Computed values

- Ca5Si2N6 (C2/m), La on Ca's site, site 4g at 0 0.19 0: r2SCAN with HSE06 band edges (remark: further charges may be stable) number of unpaired electrons in the +1 charge state 0.00, number of unpaired electrons in the 0 charge state 1
- hexagonal LaSeF (P6₃/mmc), Se-on-F antisite defect (Se_{F}): r2SCAN with HSE06 band edges number of unpaired electrons in the +3 charge state 0.00, number of unpaired electrons in the +2 charge state 1, number of unpaired electrons in the +1 charge state 0.00, number of unpaired electrons in the -1 charge state 0.00
- Ca2BiF (P21/c), F vacancy: r2SCAN+rVV10 with HSE06 band edges number of unpaired electrons in the +1 charge state 0.00, number of unpaired electrons in the 0 charge state 1
- rhombohedral MoSc₆O₁₂ (R3̄), native Mo interstitial (Moᵢ): r2SCAN with HSE06 band edges (remark: further charges may be stable) number of unpaired electrons in the +6 charge state 0.00, number of unpaired electrons in the +5 charge state 1, number of unpaired electrons in the +4 charge state 0.00, number of unpaired electrons in the +3 charge state 1, number of unpaired electrons in the +2 charge state 0.00